Tc3Ru [P63/mmc] was studied in DFT-r2SCAN, where its EFG V_zz (Tc) equals -2.57 ×10²¹ V/m², its η_Q(Tc) equals 0.59, its Tc NQCC (absolute value) equals 8.01 MHz, its position of the highest-frequency peak in the technetium NQR spectrum equals 1.30 MHz, its EFG V_zz (Ru) equals -0.59 ×10²¹ V/m² and its η_Q(Ru) equals 0.00.
Lu6Si4O17 [P2/c] was studied in DFT-r2SCAN, where its energy above hull (E_hull) equals 2 meV per atom, its atomization energy per atom equals 7.01 eV per atom and its ρ_calc equals 6.94 g/cm³.
Within DFT-r2SCAN, ZnGaAl [C2/m] is found to have a Ga NQCC (absolute value) of 10.6 MHz, a position of the highest-frequency peak in the gallium NQR spectrum of 5.37 MHz, an EFG V_zz (Al) of 0.60 ×10²¹ V/m², a η_Q(Al) of 0.96, an Al NQCC (absolute value) of 2.13 MHz and a position of the highest-frequency peak in the aluminum NQR spectrum of 0.567 MHz.
CsTlSnSe2 [C2/m] was studied in r²SCAN+rVV10, where its mean Cs Bader volume equals 37.6 Å3, its mean Tl Bader volume equals 35.9 Å3, its mean Sn Bader volume equals 31.9 Å3 and its mean Se Bader volume equals 36.8 Å3.
Within r²SCAN shifted to the HSE06 gap, Na3MoO4Cl [P4/nmm] is found to have a long-wavelength refractive index of 1.72, an optical dielectric constant of 2.97, an index of refraction at 589 nm of 1.75, a long-wavelength birefringence of 0.032, a Δn(589 nm) of 0.035 and a V_d of 35.
AgInGa2Br8 [P-3] was studied in r²SCAN+rVV10, where its E(VB) − E(VB−1) equals 0.00 eV.
Within DFT-r2SCAN, Pt5S4 [P2_1/c] is found to have a cell volume per atom of 16.9 A^3/atom.
Within DFT-r2SCAN, SrLaY2Fe [P4/mmm] is found to have a Sr 4d projected DOS at the Fermi level (states/eV per Sr atom) of 0.65, a La 5d projected DOS at the Fermi level (states/eV per La atom) of 0.92, a La 4f projected DOS at the Fermi level (states/eV per La atom) of 0.10, an Y 4d projected DOS at the Fermi level (states/eV per Y atom) of 0.61 and a Fe 3d projected DOS at the Fermi level (states/eV per Fe atom) of 0.48.
Within DFT-r2SCAN, Y2Ru2Ir3B4 [Fmmm] is found to have an interband part of Im ε(ω) at a photon energy of 3 eV of 13 and an interband part of Im ε(ω) at a photon energy of 5 eV of 8.8.
Mo2SeS3 [P-6m2] was studied in r²SCAN+rVV10, where its modulus of elasticity in shear equals 38.4 GPa, its Young's modulus (Y) equals 93.8 GPa, its Poisson's ratio ν equals 0.22, its ρ_calc equals 5.44 g/cm³, its modulus of hydrostatic compression equals 40.1 GPa and its A_U equals 5.1.
Within r²SCAN+rVV10, Ba8BiP4 [C2/m] is found to have a P 3p PDOS per atom integrated over occupied states of 5.0 and a centroid of the occupied P 3p PDOS (E_F = 0) of -1.53 eV.
Within DFT-r2SCAN, CaRuO4 [P-1] is found to have a Ru 4d PDOS per atom integrated over occupied states of 5.4, a centroid of the occupied Ru 4d PDOS (E_VBM = 0) of -5.50 eV, an O 2p PDOS per atom integrated over occupied states of 4.8 and a centroid of the occupied O 2p PDOS (E_VBM = 0) of -3.67 eV.
ScHfPt [Pnma] was studied in DFT-r2SCAN, where its E_f equals -1.00 eV per atom.
Within DFT-r2SCAN, Hf3NiPt2GaAl2 [Amm2] is found to have a Hf 5d projected DOS at the Fermi level (states/eV per Hf atom) of 0.27, a Ni 3d projected DOS at the Fermi level (states/eV per Ni atom) of 0.15, a Pt 5d projected DOS at the Fermi level (states/eV per Pt atom) of 0.12, a Ga 4s projected DOS at the Fermi level (states/eV per Ga atom) of 0.015, a Ga 4p projected DOS at the Fermi level (states/eV per Ga atom) of 0.11 and an Al 3p projected DOS at the Fermi level (states/eV per Al atom) of 0.097.
Sr2CuRuO6 [I4/m] was studied in r²SCAN+U, where its interband part of Im ε(ω) at a photon energy of 3 eV equals 6.4 and its interband part of Im ε(ω) at a photon energy of 5 eV equals 6.0.
thallium selenide iodide [P4/mnc] was studied in r²SCAN+rVV10, where its mean net atomic charge of Tl from Bader analysis equals 0.54 e, its mean net atomic charge of Se from Bader analysis equals -0.90 e and its mean net atomic charge of I from Bader analysis equals -0.58 e.
Ba2Ni(BO3)2 [R-3m] was studied in r²SCAN+U, where its mean Ba Bader volume equals 21.4 Å3, its mean Ni Bader volume equals 9.0 Å3, its mean B Bader volume equals 1.6 Å3 and its mean O Bader volume equals 13.5 Å3.
Ag4Au4Al [I4/mmm] was studied in DFT-r2SCAN, where its interband part of Im ε(ω) at a photon energy of 3 eV equals 4.5 and its interband part of Im ε(ω) at a photon energy of 5 eV equals 4.5.
Within DFT-r2SCAN, La2Pd2Ga3 [C2/m] is found to have a modulus of elasticity in shear of 26.2 GPa, a Young's modulus (Y) of 71.2 GPa, a Poisson's ratio ν of 0.36, a ρ_calc of 7.98 g/cm³, a modulus of hydrostatic compression of 79.9 GPa and an A_U of 1.8.
Within DFT-r2SCAN, Rb2VO2F3 [Pnma] is found to have a m_e* of 16.00 m_0.
Within DFT-HSE06, La2Mn2Se5 [Ima2] is found to have a computed bandgap energy of 1.46 eV.
CdZnTe2 [Cm] was studied in r²SCAN+rVV10 shifted to the HSE06 gap, where its long-wavelength refractive index equals 2.69, its optical dielectric constant equals 7.23, its index of refraction at 589 nm equals 3.03, its long-wavelength birefringence equals 0.027, its Δn(589 nm) equals 0.065 and its photon energy hν at the 1 per micron onset of direct absorption equals 1.93 eV.
ScHf2Zr7 [Immm] was studied in DFT-r2SCAN, where its 450 nm reflectance equals 54 %, its 550 nm reflectance equals 55 %, its 633 nm reflectance equals 57 % and its 650 nm reflectance equals 57 %.
Li2MoCl6 [R-3] was studied in r²SCAN+U+rVV10, where its cell volume per atom equals 21.4 A^3/atom.
RbMnMo2O8 [C2/m] was studied in r²SCAN+U, where its net spin moment equals 0.00 μB per atom.
C26H30Co2N16O6 [P-1] was studied in r²SCAN+rVV10 shifted to the HSE06 gap, where its long-wavelength refractive index equals 1.82, its optical dielectric constant equals 3.30, its index of refraction at 589 nm equals 2.07, its long-wavelength birefringence equals 0.236, its Δn(589 nm) equals 0.573 and its photon energy hν at the 1 per micron onset of direct absorption equals 2.11 eV.
Within DFT-r2SCAN, HoAuGe [P6_3mc] is found to have a real permittivity ε′ at 633 nm of 24 and an imaginary part of the dielectric constant at a wavelength of 633 nm of 30.
Mg3MoN4 [Pmn2_1] was studied in DFT-r2SCAN, where its hole effective mass along [001] equals 1.7 m_0, its hole eff. mass (a direction) equals 2.6 m_0 and its hole effective mass along the b axis equals 3.0 m_0.
Within DFT-r2SCAN, NaHg2GaF8 [P2/m] is found to have an effective electron mass in the b direction of 0.47 m_0, a conduction-band effective mass at 5° from [10−1] of 0.50 m_0 and a conduction-band effective mass at 6° from [101] of 0.60 m_0.
Cu4HfTe4 [I-42m] was studied in r²SCAN+rVV10, where its ab-plane effective electron mass equals 0.94 m_0 and its electron effective mass along c equals 0.68 m_0.
Within DFT-r2SCAN, NiAs-type CrTe [P63/mmc] is found to have a free-carrier plasma frequency of 3.09 eV, an rms electron group velocity at E_F of 4.44 ×10⁵ m/s, a product of electrical resistivity ρ and carrier mean free path λ of 25.5 ×10⁻¹⁶ Ω m², a ħω_p,min of 2.60 eV, a Drude plasma energy (maximum over directions) of 3.88 eV and a figure of merit ρλ along the optimal transport axis of 16.3 ×10⁻¹⁶ Ω m².
Within r²SCAN shifted to the HSE06 gap+SOC, Pb3S2Cl2 [C2/m] is found to have a long-wavelength refractive index of 2.50, an optical dielectric constant of 6.26, an index of refraction at 589 nm of 2.86, a long-wavelength birefringence of 0.400, a Δn(589 nm) of 0.728 and a photon energy hν at the 1 per micron onset of direct absorption of 2.12 eV.